Calculated properties

At the r²SCAN level, the (10-12) face of CaAl2Ge2 (P-3m1, no. 164) shows a work function of 3.06 eV.
At the r2SCAN+U+rVV10 level, CrSe2 (P-3m1) shows a density of 5.66 g/cc, an energy relative to the most stable decomposition products of 79 meV/atom and a DOS at the Fermi level of 0.45 per eV per atom.